DFT results

vdW-DF-C09 gives WRh (P-6m2, no. 187) a frequency of the lowest Γ-point optical mode (negative values denote imaginary frequencies) of 141.0 cm-1.
LDA gives KScO2 (R-3m, no. 166) a frequency of the lowest Γ-point optical mode (negative values denote imaginary frequencies) of 135.5 cm-1.
PBE+D3(BJ) gives InGaS2 (P-6m2, no. 187) a frequency of the lowest Γ-point optical mode (negative values denote imaginary frequencies) of 17.97 cm-1.
PBE predicts that cubic Li3Sb (+2.4% biaxial strain parallel to (111)) has a frequency of the lowest Γ-point optical mode (negative values denote imaginary frequencies) of 140.3 cm-1, a mean clamped-ion dielectric constant of 10.34 and a static refractive index n(0) averaged over directions of 3.215.
PBEsol predicts that TaNbCo6 (P4/mmm) has a frequency of the lowest Γ-point optical mode (negative values denote imaginary frequencies) of 140.5 cm-1.
SCAN predicts that Sn3SSe2 (P-3m1, no. 164) has a frequency of the lowest Γ-point optical mode (negative values denote imaginary frequencies) of -88.67 cm-1.
PBEsol gives AlB2 (P6/mmm, no. 191) (+2.25% (10-10) biaxial strain, out-of-plane dimension fixed) a frequency of the lowest Γ-point optical mode (negative values denote imaginary frequencies) of 250.3 cm-1.
PET-OMAD-S (machine-learned potential) predicts that TiSiC2 (P63mc) (+2% biaxial strain in the (0001) plane) has a frequency of the lowest Γ-point optical mode (negative values denote imaginary frequencies) of 114.4 cm-1.
PET-OMat-S (machine-learned potential) gives a free-standing 2D crystal of SnSe (in the unit cell of GeSe) a frequency of the lowest Γ-point optical mode (negative values denote imaginary frequencies) of 26.42 cm-1.
revPBE gives ScGaAs2O8 (P-4, no. 81) a frequency of the lowest Γ-point optical mode (negative values denote imaginary frequencies) of 29.47 cm-1.
PBE gives hexagonal WSi2 (P6422) a frequency of the lowest Γ-point optical mode (negative values denote imaginary frequencies) of 150.5 cm-1.
PBEsol gives Ba2PbO4 (Pbam) (on the lattice of Sr2PbO4) a frequency of the lowest Γ-point optical mode (negative values denote imaginary frequencies) of 57.12 cm-1, a mean clamped-ion dielectric constant of 5.045 and a static refractive index n(0) averaged over directions of 2.246.